Simulation summary

spinel Ga$_2$O$_4$Zn; DD-RSH-CAM with spin-orbit coupling; calculated DD-RSH-CAM E$_g$(min. direct) − E$_g$(fundamental) 0.18 eV
tetragonal Ga$_2$O$_6$Sr$_3$ in I4/mmm, #139; DD-RSH-CAM with spin-orbit coupling; calculated DD-RSH-CAM E$_g$(min. direct) − E$_g$(fundamental) 0.62 eV
Si2BAs in I-42d; DD-RSH-CAM with spin-orbit coupling; calculated DD-RSH-CAM E$_g$(min. direct) − E$_g$(fundamental) 0.00 eV
YIn3N4 in Cm; DD-RSH-CAM with spin-orbit coupling; calculated DD-RSH-CAM E$_g$(min. direct) − E$_g$(fundamental) 0.04 eV
GaAlAsP in R3m; DD-RSH-CAM with spin-orbit coupling; calculated DD-RSH-CAM E$_g$(min. direct) − E$_g$(fundamental) 0.03 eV
wurtzite GaN in P63mc; DD-RSH-CAM with spin-orbit coupling; calculated DD-RSH-CAM E$_g$(min. direct) − E$_g$(fundamental) 0.00 eV
trigonal Bi$_2$Ca$_4$O$_9$ in P-3c1, #165; DD-RSH-CAM with spin-orbit coupling; calculated DD-RSH-CAM E$_g$(min. direct) − E$_g$(fundamental) 0.00 eV
rhombohedral BiHgO$_3$ in R3, #146; DD-RSH-CAM with spin-orbit coupling; calculated DD-RSH-CAM E$_g$(min. direct) − E$_g$(fundamental) 0.52 eV
rhombohedral Ba$_4$Nb$_2$O$_{12}$W in R-3m, #166; DD-RSH-CAM with spin-orbit coupling; calculated DD-RSH-CAM E$_g$(min. direct) − E$_g$(fundamental) 0.00 eV
monoclinic CdTe$_2$Tl$_2$ in P2$_1$/c, #14; DD-RSH-CAM with spin-orbit coupling; calculated DD-RSH-CAM E$_g$(min. direct) − E$_g$(fundamental) 0.16 eV
monoclinic BiS$_6$Y$_3$ in P2$_1$/m, #11; DD-RSH-CAM with spin-orbit coupling; calculated DD-RSH-CAM E$_g$(min. direct) − E$_g$(fundamental) 0.05 eV
monoclinic As$_2$STe$_2$ in C2/m, #12; DD-RSH-CAM with spin-orbit coupling; calculated DD-RSH-CAM E$_g$(min. direct) − E$_g$(fundamental) 0.07 eV
GaNaTe₂ in I4/mcm, tetragonal; DD-RSH-CAM with spin-orbit coupling; calculated DD-RSH-CAM E$_g$(min. direct) − E$_g$(fundamental) 0.26 eV
trigonal K$_2$O$_6$S$_2$ in P321, #150; DD-RSH-CAM; calculated DD-RSH-CAM E$_g$(min. direct) − E$_g$(fundamental) 0.03 eV
BiScO4 in P2/c; DD-RSH-CAM with spin-orbit coupling; calculated DD-RSH-CAM E$_g$(min. direct) − E$_g$(fundamental) 0.05 eV
ferroelectric LiTaO3 in R3c; DD-RSH-CAM with spin-orbit coupling; calculated DD-RSH-CAM E$_g$(min. direct) − E$_g$(fundamental) 0.02 eV